DFT results

At the r2SCAN level, the point defect Zn$_{\mathrm{Ga}}$ (5-fold site) in Ga$_3$AuPd$_4$Sr$_2$ (P-4m2, #115) (dopant: Zn, 16.7%) shows an a-axis lattice constant of 4.355 angstrom, a length of lattice vector c of 10.64 angstrom, a mean dopant-site bond length (CN = 5) of 2.575 angstrom and a ΔV/V (per-atom volumes) of -0.293 %. According to r2SCAN, the point defect Sb$_{\mathrm{Sn}}$ in ordered Sn$_{0.2}$Ge$_{0.8}$ (C2/m, #12) (site fraction 1/6) has an a-axis lattice constant of 7.183 angstrom, a b lattice parameter of 4.140 angstrom, a length of lattice vector c of 17.28 angstrom, a mean dopant-site bond length (CN = 4) of 2.740 angstrom and a ΔV/V (per-atom volumes) of 0.760 %. According to r2SCAN, the point defect Ta$_{\mathrm{Nb}}$ in RhNb$_4$Ti$_4$ (I4/mmm, #139) (site fraction 1/12) has an a-axis lattice constant of 9.727 angstrom, a length of lattice vector c of 3.203 angstrom, a mean dopant-site bond length (CN = 8) of 2.804 angstrom and a ΔV/V (per-atom volumes) of 0.028 %. According to HSE06, HgCd$_4$S$_4$Se (Cm, #8) has an a-axis lattice constant of 21.84 angstrom, a b lattice parameter of 4.204 angstrom, a length of lattice vector c of 5.938 angstrom, a crystal density of 5.426 g/cm3, a mean nearest-neighbour distance of 2.559 angstrom and a lattice parameter β (conventional cell) of 105.8 °. According to r2SCAN, the point defect Sb$_{\mathrm{Sn}}$ in Sn$_2$Pd$_9$Hf (P4/mmm, #123) (site fraction 1/4) has an a-axis lattice constant of 3.997 angstrom, a length of lattice vector c of 12.00 angstrom, a mean dopant-site bond length (CN = 12) of 2.841 angstrom and a ΔV/V (per-atom volumes) of 0.162 %. According to PBEsol, Cr substituting for In (6-fold site) in In3S4 (I41/amd) (1 in 12) has an a-axis lattice constant of 7.678 angstrom, a length of lattice vector c of 10.85 angstrom, a mean dopant-site bond length (CN = 6) of 2.368 angstrom and a ΔV/V (per-atom volumes) of -3.765 %. According to r2SCAN, Cd substituting for Cu in CuPtBiS3 (P212121) (12.5% Cd) has an a-axis lattice constant of 4.956 angstrom, a b lattice parameter of 7.805 angstrom, a length of lattice vector c of 12.72 angstrom, a mean dopant-site bond length (CN = 4) of 2.502 angstrom and a ΔV/V (per-atom volumes) of 1.413 %. According to r2SCAN, Bi$_2$AgS$_3$F (P2$_1$/m, #11) has an a-axis lattice constant of 7.366 angstrom, a b lattice parameter of 3.957 angstrom and a length of lattice vector c of 10.92 angstrom. According to r2SCAN, trigonal BaGaP2O8 (No. 147) has an a-axis lattice constant of 4.961 angstrom and a length of lattice vector c of 7.460 angstrom. According to r2SCAN, ordered In$_{0.25}$Al$_{0.75}$N (Pm, #6) has an a-axis lattice constant of 7.565 angstrom, a b lattice parameter of 3.195 angstrom and a length of lattice vector c of 7.654 angstrom. According to r2SCAN, the point defect Fe$_{\mathrm{Rh}}$ in RhIr$_6$Ti (Fm-3m, #225) (site fraction 1/4) has an a-axis lattice constant of 7.678 angstrom, a mean dopant-site bond length (CN = 12) of 2.712 angstrom and a ΔV/V (per-atom volumes) of -0.238 %. At the r2SCAN level, Ge substituting for Nb in fergusonite LaNbO4 (C2/c) (1 in 4) (remark: doubtful: the cell's symmetry or starting geometry may have kept it from a lower structure) shows an a-axis lattice constant of 7.590 angstrom, a b lattice parameter of 11.66 angstrom, a length of lattice vector c of 5.367 angstrom and a ΔV/V (per-atom volumes) of 0.230 %. According to r2SCAN, the point defect Sb$_{\mathrm{Hg}}$ in TlHg$_2$LiS$_4$ (I-42m, #121) (site fraction 1/8) has an a-axis lattice constant of 5.863 angstrom, a length of lattice vector c of 11.85 angstrom, a mean dopant-site bond length (CN = 4) of 2.654 angstrom and a ΔV/V (per-atom volumes) of 2.307 %. According to r2SCAN, Ag substituting for Cu (site 2 of 2) in Cu3VS2Te2 (Cmm2) (1 in 12) has an a-axis lattice constant of 7.857 angstrom, a b lattice parameter of 8.298 angstrom, a length of lattice vector c of 5.626 angstrom, a mean dopant-site bond length (CN = 6) of 2.727 angstrom and a ΔV/V (per-atom volumes) of 2.070 %. According to r2SCAN, Mg3YRhNi7 (R3m) has an a-axis lattice constant of 4.829 angstrom and a length of lattice vector c of 24.50 angstrom. According to r2SCAN, the point defect P$_{\mathrm{S}}$ in HfCuNS (R-3m, #166) (site fraction 1/8) has an a-axis lattice constant of 3.631 angstrom, a length of lattice vector c of 29.54 angstrom, a mean dopant-site bond length (CN = 4) of 2.258 angstrom and a ΔV/V (per-atom volumes) of 0.329 %. At the r2SCAN level, ZnZrY (Cmcm, #63) shows an a-axis lattice constant of 3.396 angstrom, a b lattice parameter of 16.02 angstrom and a length of lattice vector c of 5.008 angstrom. At the r2SCAN level, the point defect Zn$_{\mathrm{Cd}}$ (site 3 of 4) in ordered CdSe$_{0.5}$Te$_{0.5}$ (Cm, #8) (site fraction 1/16) shows an a-axis lattice constant of 16.52 angstrom, a b lattice parameter of 4.469 angstrom, a length of lattice vector c of 7.720 angstrom, a mean dopant-site bond length (CN = 4) of 2.597 angstrom and a ΔV/V (per-atom volumes) of -1.315 %. According to HSE06, the point defect Se$_{\mathrm{O}}$ (4-fold site) in Zn$_4$B$_6$O$_{13}$ (I-43m, #217) (dopant: Se, 3.85%) has an a-axis lattice constant of 7.581 angstrom, a mean dopant-site bond length (CN = 4) of 2.299 angstrom and a ΔV/V (per-atom volumes) of 4.650 %. According to r2SCAN, Ta2MoZn (P4/mmm) has an a-axis lattice constant of 3.272 angstrom and a length of lattice vector c of 6.094 angstrom. According to PBEsol, TaFeGe (P-62m) has an a-axis lattice constant of 6.181 angstrom, a length of lattice vector c of 3.729 angstrom, a crystal density of 12.49 g/cm3, a mean nearest-neighbour distance of 2.465 angstrom and a shortest interatomic distance d$_{min}$ of 2.382 angstrom. According to r2SCAN, ZrLi$_2$Rb$_2$Te$_4$ (C2, #5) has an a-axis lattice constant of 6.675 angstrom, a b lattice parameter of 14.78 angstrom and a length of lattice vector c of 6.658 angstrom. At the r2SCAN level, Al substituting for Ge in Zr5SnGe2 (Fmmm) (1 in 8) shows an a-axis lattice constant of 10.25 angstrom, a b lattice parameter of 10.22 angstrom, a length of lattice vector c of 12.72 angstrom, a mean dopant-site bond length (CN = 9) of 2.838 angstrom and a ΔV/V (per-atom volumes) of 0.276 %. According to r2SCAN, Mo$_3$W$_2$Nb$_4$ (P-3m1, #164) has an a-axis lattice constant of 4.544 angstrom, a length of lattice vector c of 8.374 angstrom, a crystal density of 11.39 g/cm3, a mean nearest-neighbour distance of 2.737 angstrom and a shortest interatomic distance d$_{min}$ of 2.696 angstrom.